[r2SCAN meta-GGA] C4NSc8 (space group R-3m, #166): plasma frequency = 1.13 eV, rms Fermi velocity = 2.00 ×10⁵ m/s, resistivity times mean free path = 79.8 ×10⁻¹⁶ Ω m², lowest plasma frequency = 1.01 eV, highest plasma frequency = 1.19 eV, resistivity times mean free path along best axis = 74.2 ×10⁻¹⁶ Ω m²
[r2SCAN meta-GGA] intermetallic Rh2AuGa2 (space group P4/mbm, #127): plasma frequency = 4.89 eV, rms Fermi velocity = 5.66 ×10⁵ m/s, resistivity times mean free path = 12.5 ×10⁻¹⁶ Ω m², lowest plasma frequency = 4.68 eV, highest plasma frequency = 5.29 eV, resistivity times mean free path along best axis = 10.1 ×10⁻¹⁶ Ω m²
[r2SCAN meta-GGA] As2Sc4SeTe (space group P2/m, #10): plasma frequency = 3.79 eV, rms Fermi velocity = 5.14 ×10⁵ m/s, resistivity times mean free path = 18.3 ×10⁻¹⁶ Ω m², lowest plasma frequency = 3.04 eV, highest plasma frequency = 4.16 eV, resistivity times mean free path along best axis = 15.3 ×10⁻¹⁶ Ω m²
[r2SCAN meta-GGA] antiperovskite CSc3Sn: plasma frequency = 2.99 eV, rms Fermi velocity = 3.52 ×10⁵ m/s, resistivity times mean free path = 19.8 ×10⁻¹⁶ Ω m²
[r2SCAN meta-GGA] Zr2Co3Ga4 (space group Fmmm): plasma frequency = 2.69 eV, rms Fermi velocity = 2.63 ×10⁵ m/s, resistivity times mean free path = 20.5 ×10⁻¹⁶ Ω m², lowest plasma frequency = 2.07 eV, highest plasma frequency = 3.18 eV, resistivity times mean free path along best axis = 16.3 ×10⁻¹⁶ Ω m²
[r2SCAN meta-GGA] intermetallic UFeGa (space group P-62m, #189): plasma frequency = 3.08 eV, rms Fermi velocity = 2.30 ×10⁵ m/s, resistivity times mean free path = 14.6 ×10⁻¹⁶ Ω m², lowest plasma frequency = 2.71 eV, highest plasma frequency = 3.71 eV, resistivity times mean free path along best axis = 11.1 ×10⁻¹⁶ Ω m²
[r2SCAN meta-GGA] Ti2VAuC (space group P4/mmm): plasma frequency = 2.71 eV, rms Fermi velocity = 2.89 ×10⁵ m/s, resistivity times mean free path = 22.3 ×10⁻¹⁶ Ω m², lowest plasma frequency = 2.64 eV, highest plasma frequency = 2.82 eV, resistivity times mean free path along best axis = 20.4 ×10⁻¹⁶ Ω m²
[r2SCAN meta-GGA] intermetallic YSc2Pd4In (space group R-3m, #166): plasma frequency = 4.11 eV, rms Fermi velocity = 4.84 ×10⁵ m/s, resistivity times mean free path = 15.1 ×10⁻¹⁶ Ω m², lowest plasma frequency = 3.96 eV, highest plasma frequency = 4.38 eV, resistivity times mean free path along best axis = 13.7 ×10⁻¹⁶ Ω m²
[r2SCAN meta-GGA] ordered Hf0.5Ti0.5In (space group P4/mmm, #123): plasma frequency = 3.44 eV, rms Fermi velocity = 4.32 ×10⁵ m/s, resistivity times mean free path = 20.0 ×10⁻¹⁶ Ω m², lowest plasma frequency = 2.53 eV, highest plasma frequency = 3.82 eV, resistivity times mean free path along best axis = 16.4 ×10⁻¹⁶ Ω m²
[r2SCAN meta-GGA] Au2In3PtScY2 (space group Amm2, #38): plasma frequency = 3.54 eV, rms Fermi velocity = 4.93 ×10⁵ m/s, resistivity times mean free path = 19.9 ×10⁻¹⁶ Ω m², lowest plasma frequency = 2.34 eV, highest plasma frequency = 5.15 eV, resistivity times mean free path along best axis = 9.73 ×10⁻¹⁶ Ω m²
[r2SCAN meta-GGA] SrMg2Si2 (strontium magnesium silicide) (space group I4/mmm, #139): plasma frequency = 2.55 eV, rms Fermi velocity = 5.11 ×10⁵ m/s, resistivity times mean free path = 41.0 ×10⁻¹⁶ Ω m², lowest plasma frequency = 2.46 eV, highest plasma frequency = 2.73 eV, resistivity times mean free path along best axis = 35.4 ×10⁻¹⁶ Ω m²
[r2SCAN meta-GGA] intermetallic Sc5Ga3 (space group P63/mcm, #193): plasma frequency = 1.82 eV, rms Fermi velocity = 1.55 ×10⁵ m/s, resistivity times mean free path = 26.1 ×10⁻¹⁶ Ω m², lowest plasma frequency = 1.75 eV, highest plasma frequency = 1.85 eV, resistivity times mean free path along best axis = 24.4 ×10⁻¹⁶ Ω m²